Computed values

a-La₀.₆Al₀.₄O₁.₅ in contact with 4H-SiC
functional: r²SCAN with hybrid band edges
remark: a learned potential made the glass; this method failed a lab check: barrier for electrons
electron barrier: 0.584 eV

Rh(001)/wurtzite-type ZnO(112̄0) interface
functional: r²SCAN+rVV10 with HSE06 band edges
electron barrier: 0.431 eV

cubic YMg(110)/cubic ZnS(110)
functional: r²SCAN+rVV10 with HSE06 band edges
remark: this method failed a lab check: a barrier's change between two metals on one substrate
electron barrier: 0.792 eV
hole barrier: 2.61 eV

TaN(101̄0) [P6̄2m]/cubic BaF₂(111)
functional: r²SCAN+rVV10 with HSE06 band edges
remark: this method failed a lab check: a barrier's change between two metals on one substrate
electron barrier: 2.18 eV
hole barrier: 6.65 eV

γ′-Cu₃Al(001)/trigonal MgBr₂(0001), lattice match 2
functional: r²SCAN+rVV10 with HSE06 band edges
remark: this method failed a lab check: a barrier's change between two metals on one substrate
electron barrier: 1.86 eV
hole barrier: 3.60 eV

Cmce Ga(001) on F-43m GaP(111)B
functional: r²SCAN+rVV10 with HSE06 band edges
remark: this method failed a lab check: a barrier's change between two metals on one substrate
electron barrier: 1.60 eV
hole barrier: 0.616 eV

rock-salt NdSb(100)/cubic In₂O₃(100)
functional: r²SCAN+rVV10 with HSE06 band edges
remark: this method failed a lab check: a barrier's change between two metals on one substrate; 4f levels left out
electron barrier: -0.644 eV
hole barrier: 3.25 eV

cubic YZn(110)/hexagonal AlN(112̄0)
functional: r²SCAN+rVV10 with HSE06 band edges
remark: this method failed a lab check: a barrier's change between two metals on one substrate
electron barrier: 2.74 eV
hole barrier: 2.90 eV

Ir(001)/ZrO₂(101) (tetragonal zirconia type) interface
functional: r²SCAN+rVV10 with HSE06 band edges
electron barrier: 2.35 eV

P6422 TaSi2(10-10) on F-43m TbNiSb(100)
functional: r²SCAN+rVV10 with HSE06 band edges
remark: this method failed a lab check: a barrier's change between two metals on one substrate; 4f levels left out
electron barrier: 0.145 eV
hole barrier: 0.302 eV

body-centered tetragonal In(101)/cubic Ge(111), lattice match 3
functional: r²SCAN+rVV10 with HSE06 band edges
remark: this method failed a lab check: a barrier's change between two metals on one substrate
electron barrier: 0.613 eV
hole barrier: 0.0575 eV
lab value: In on Ge: Schottky barrier for electrons = 0.64 eV (300 K, n-type)

fcc Al(111)/orthorhombic BaPdS₂(110), lattice match 2
functional: r²SCAN+rVV10 with HSE06 band edges
remark: this method failed a lab check: a barrier's change between two metals on one substrate
electron barrier: 0.103 eV
hole barrier: 1.10 eV

C15 ScNi₂(111)/cubic CdF₂(111), lattice match 2
functional: r²SCAN+rVV10 with HSE06 band edges
remark: this method failed a lab check: a barrier's change between two metals on one substrate
electron barrier: -0.0622 eV
hole barrier: 5.29 eV

NbC on CdSe(0001)
functional: r²SCAN with HSE06 band edges
remark: this method failed a lab check: a barrier's change between two contacts on one III–V crystal; this method failed a lab check: a barrier's change between two nitrides or other such compounds on Si or Ge
electron barrier: -0.500 eV
hole barrier: 1.91 eV

orthorhombic Co₂Si(001)/antifluorite K₂Te(111)
functional: r²SCAN+rVV10 with HSE06 band edges
remark: this method failed a lab check: a barrier's change between two metals on one substrate
electron barrier: 0.580 eV
hole barrier: 2.20 eV

trigonal HfTe₂(0001)/zinc-blende BeTe(110)
functional: r²SCAN+rVV10 with HSE06 band edges
remark: this method failed a lab check: a barrier's change between two metals on one substrate
electron barrier: 1.70 eV
hole barrier: 0.686 eV

tetragonal V₃B₂(201)/tetragonal SnO₂(100)
functional: r²SCAN+rVV10 with HSE06 band edges
remark: this method failed a lab check: a barrier's change between two metals on one substrate
electron barrier: -0.502 eV
hole barrier: 3.35 eV

cubic BaMoO₃(110)/cubic Li₃Sb(110)
functional: r²SCAN+rVV10 with HSE06 band edges
remark: this method failed a lab check: a barrier's change between two metals on one substrate
electron barrier: 0.881 eV
hole barrier: 0.147 eV

hexagonal Ti(0001)/cubic CeO₂(111)
functional: r²SCAN+rVV10 with HSE06 band edges
remark: this method failed a lab check: a barrier's change between two metals on one substrate
electron barrier: 0.693 eV
hole barrier: 2.78 eV

P42/mnm Ti2N(110) on P63mc AlN(11-20)
functional: r²SCAN+rVV10 with HSE06 band edges
remark: this method failed a lab check: a barrier's change between two metals on one substrate
electron barrier: 2.26 eV
hole barrier: 3.39 eV

Ir(001)/B-type pentoxide-type Ta₂O₅(100) interface
functional: r²SCAN+rVV10 with HSE06 band edges
electron barrier: 1.62 eV

Sr/In₂AsP(001) Schottky contact
functional: r²SCAN with HSE06 band edges
remark: this method failed a lab check: a barrier's change between two contacts on one III–V crystal; this method failed a lab check: a barrier's change between two nitrides or other such compounds on Si or Ge
electron barrier: -0.585 eV
hole barrier: 1.34 eV

cubic YH₂(111)/tetragonal ZrO₂(101)
functional: r²SCAN+rVV10 with HSE06 band edges
remark: this method failed a lab check: a barrier's change between two metals on one substrate
electron barrier: 0.950 eV
hole barrier: 4.74 eV

α-MoB(001)/cubic KCl(100), lattice match 2
functional: r²SCAN+rVV10 with HSE06 band edges
remark: this method failed a lab check: a barrier's change between two metals on one substrate
electron barrier: 2.73 eV
hole barrier: 3.86 eV

cubic LaPd₃(100)/cubic SrS(100)
functional: r²SCAN+rVV10 with HSE06 band edges
remark: this method failed a lab check: a barrier's change between two metals on one substrate
electron barrier: 0.755 eV
hole barrier: 2.66 eV

W(110)/B-type pentoxide-type Ta₂O₅(111) interface
functional: r²SCAN+rVV10 with HSE06 band edges
electron barrier: 1.09 eV
lab value: W on Ta2O5: Schottky barrier for electrons = 1 eV (PECVD film, 14 nm, Schottky emission I-V)

hexagonal Ti(0001)/rhombohedral Ca₂AsI(0001)
functional: r²SCAN+rVV10 with HSE06 band edges
remark: this method failed a lab check: a barrier's change between two metals on one substrate
electron barrier: 1.18 eV
hole barrier: 0.923 eV

Fm-3m Al(111) on P63mc CuI(11-20)
functional: r²SCAN+rVV10 with HSE06 band edges
remark: this method failed a lab check: a barrier's change between two metals on one substrate
electron barrier: 1.58 eV
hole barrier: 1.01 eV

1L-GeS on a TaS₂ electrode
functional: r²SCAN+rVV10 with HSE06 band edges
remark: this method failed a lab check: a barrier's change between two contacts, against spectra
electron barrier: 2.18 eV
hole barrier: 0.221 eV

rhombohedral Bi₃Se₄(0001)/rhombohedral CdCl₂(0001)
functional: r²SCAN+rVV10 with HSE06 band edges
remark: this method failed a lab check: a barrier's change between two metals on one substrate
electron barrier: 0.988 eV
hole barrier: 3.87 eV

marcasite-type NiSb₂(010)/cubic Ge(111), lattice match 4
functional: r²SCAN+rVV10 with HSE06 band edges
remark: this method failed a lab check: a barrier's change between two metals on one substrate
electron barrier: 0.740 eV
hole barrier: -0.0688 eV

hexagonal Zr(0001)/hexagonal Si₃N₄(101̄0)
functional: r²SCAN+rVV10 with HSE06 band edges
remark: this method failed a lab check: a barrier's change between two metals on one substrate
electron barrier: 3.07 eV
hole barrier: 2.72 eV